Calculations on a capacitor stack at 0 V (film: wurtzite Al0.67Sc0.33N (0001), both electrodes: Ru (0001)) (thickness: 8 cation planes, alloy ordering: zigzag chains of the minority cation, electrodes: hcp Ru strained to the film, model: abrupt, single-domain) with r2SCAN+rVV10 (remark: not checked against measurements) yield an out-of-plane polarization in the film's middle as a share of the bulk's of 102 %.
With scalar-relativistic CCSD(T), we obtain for a pair of neutral Ga and Pt atoms in vacuum (energy: CM frame, scattering: classical, potential: repulsive part, state: lowest found) (remark: not checked against measurements) a momentum-transfer cross section (at 100 eV) of 4.60 Å².
With HSE06 hybrid DFT, we obtain for a Fe atom occupying a Si lattice site in 4H-silicon carbide (space group P6_3mc, No. 186) (lowest-energy configuration for each charge state) (remark: not checked against measurements) a change in formation energy at a hydrostatic volume change of -1.5% (charge -1, Fermi level at the valence band top) of 103 meV, a change in formation energy at a hydrostatic volume change of +1.5% (charge -1, Fermi level at the valence band top) of -102 meV, a change in formation energy at -2% biaxial strain in the (001) plane (charge -1, Fermi level at the valence band top) of 154 meV, a change in formation energy at +2% biaxial strain in the (001) plane (charge -1, Fermi level at the valence band top) of -353 meV, a change in formation energy at -1% strain under uniaxial stress along [100] in the most favourable orientation (charge -1, Fermi level at the valence band top) of -21 meV and a change in formation energy at +1% strain under uniaxial stress along [100] in the most favourable orientation (charge -1, Fermi level at the valence band top) of -88 meV.
Calculations on interstitial Ta in wurtzite AlN (space group P63mc) with r2SCAN with HSE06 band edges (remark: a lower state may be missing; the guest may have taken a host atom's site; spin-orbit coupling matters here, and is left out; less sure for a partly filled d or f shell; an unsure finite-size correction; the host's gap may be too narrow) yield a transition level above valence band (+5/+4) of 1.43 eV, a transition level below conduction band (+5/+4) of 4.16 eV, a transition level above valence band (+4/+3) of 1.83 eV and a transition level below conduction band (+4/+3) of 3.77 eV.
Calculations on As on Si's site next to Se on Si's site in diamond cubic Si (space group Fd-3m) (charge +1, atom: As with 3 Si at 2.37 to 2.38 Å, part of the defect) with PBEsol ΔSCF on r2SCAN geometries (remark: such values missed their lab check; one k-point can split like atoms by about 0.3 eV) yield a core-level As 3d binding-energy shift (relative to As on Si's site at charge +1) of -1.00 eV.
With rev-vdW-DF2, we obtain for the reaction Ru(PhEt)(chd)* → Ru(cyclo[CH2CHCHCHCHCH])(PhEt)* + H* on Ru(10-15) (PhEt: ethylbenzene, chd: 1,3-cyclohexadiene) a C-H distance in the transition state (breaking bond) of 1.51 Å, a magnitude of the transition state's imaginary frequency (rigid slab) of 827 cm-1, a net Bader charge on the adsorbate in the transition state of -0.69 e and a zero-point correction to the forward barrier of -0.13 eV.
Calculations on HCl on the α-cristobalite SiO2(101) facet with 4.9 Cl atoms per nm² (undissociated, 0.61 molecules/nm²) with HSE06-D3//r2SCAN+rVV10 (remark: not checked against measurements) yield an adsorption energy (negative if bound) of -0.20 eV.
With HSE06 on r2SCAN geometries, we obtain for an In atom (bonded to 5 O; 3.50 Å from the defect) at interstitial H (charge -1; as a hydroxyl; nearest metals Ga at 2.4 Å, Ga at 2.6 Å, Zn at 2.9 Å, In at 2.9 Å and Zn at 3.0 Å) in amorphous InGaZnO4 (remark: such values missed their lab check, which had only other elements; a learned potential made the glass; it may ionize in a larger cell; metals trap two of the electrons, and in HSE06 such forms are almost never as stable as charge +1; includes a lasting rearrangement of the glass) a quadrupole coupling C_Q of ¹¹⁵In of 79 MHz.
Calculations on InCp adsorbed on bare β-Ga2O3(010) (undissociated, 0.73 molecules/nm²) with RPBE-D3//r2SCAN+rVV10 (remark: not checked against measurements; partly dissociated, with a bond stretched by over 18%; the surface is metastable, as it has a lower form) yield an adsorption energy (negative if bound) of -1.90 eV.
With r2SCAN + Boltzmann transport with a constant relaxation time, we obtain for Y2MgCu2 (space group P4/mbm) (r2SCAN structure) (remark: this method missed its lab check on Hall coefficients for a constant mean free path; the mean Hall coefficient's sign depends on the scattering that is assumed) an ordinary weak-field Hall coefficient at 295 K (negative if electron-like) (field along a) of 0.461 ×10⁻¹⁰ m³/C, an ordinary weak-field Hall coefficient at 295 K (negative if electron-like) (field along c) of 0.883 ×10⁻¹⁰ m³/C and an ordinary weak-field Hall coefficient at 295 K (negative if electron-like) (averaged over directions) of 0.602 ×10⁻¹⁰ m³/C.
With optB86b-vdW, we obtain for bilayer PtSe2 in the antiparallel AbC CbA configuration (P_⊥ = 1 GPa, sites bottom → top, anions uppercase) (remark: not checked against measurements; sensitive to the choice of valence shells) an energy (enthalpy) relative to AbC AcB stacking of 195.88 meV per unit cell and an interlayer spacing between the facing atomic planes of 3.564 Å.
With LAK, we obtain for gallium (space group Cmce, No. 64) (structure optimized with r2SCAN, axes chosen so that b > c > a) a product ρλ of resistivity and mean free path (constant mean free path, along a) of 11.5 ×10⁻¹⁶ Ω m², a product ρλ of resistivity and mean free path (constant mean free path, along b) of 78.7 ×10⁻¹⁶ Ω m², a product ρλ of resistivity and mean free path (constant mean free path, along c) of 26.2 ×10⁻¹⁶ Ω m² and a product ρλ of resistivity and mean free path (constant mean free path, from the conductivity's mean over directions) of 21.8 ×10⁻¹⁶ Ω m².
With r2SCAN+rVV10, we obtain for one Ar atom on free-standing monolayer 1H-MoS2 with O in place of one S of the upper face (in its physisorption well on the upper side) a height above the sheet's mid-plane of 4.23 Å, a lateral distance from the defect's centre of 0.04 Å, a Bader charge of Ar of 0.00 e, a shortest distance from the guest Ar to the sheet's O of 3.15 Å, a largest displacement of an atom of the sheet of 0.01 Å and a net spin moment of 0.00 μB.
With harmonic transition-state theory on RPBE//rev-vdW-DF2, we obtain for H atom transfer from adsorbed CH3C(CH2)NCHC to the Si-terminated CoSi2(111) surface, leaving CH3C(CH)NCHC* a log10 of the forward rate constant in s⁻¹ (200 °C) of 11.5, a log10 of the forward rate constant in s⁻¹ (300 °C) of 11.8, a log10 of the forward rate constant in s⁻¹ (400 °C) of 12.1 and a log10 of the backward rate constant in s⁻¹ (300 °C, per site at unit coverages) of 7.3.
With r2SCAN meta-GGA, we obtain for a defect pair of a H interstitial defect and a H interstitial defect in cuprous oxide (space group Pn-3m, No. 224) (charge 0, C1 symmetry, local vibrational mode: the 2nd highest of 6 found about its light atoms, mainly a stretch of Cu-H) (remark: the structure may be metastable in r2SCAN; the defect has a further local mode, which wasn't calculated; rough, as the stretch pulls hard on its neighbours) an isotope shift of the harmonic wavenumber (D in place of H at both of the defect's H) of -430.8 cm-1 and a harmonic H/D wavenumber ratio (D in place of H at both of the defect's H) of 1.403.
Calculations on an O atom (bonded to 2 Si at 1.61 to 1.68 Å with an angle of 134°; 3.3 Å from the defect's centre; 0.8 Å into the amorphous SiO2 from the interface) at a Si dangling bond (backed by three Si) (charge -1; 0.6 Å into the Si from the interface) in a stack of SiO2-covered Si(001) (model #3) with r2SCAN ΔSCF on HSE06 geometries (remark: atoms' shifts narrowly missed their lab check; one small model of the interface) yield a core-level O 1s binding-energy shift (relative to the same atom without the defect) of -0.57 eV.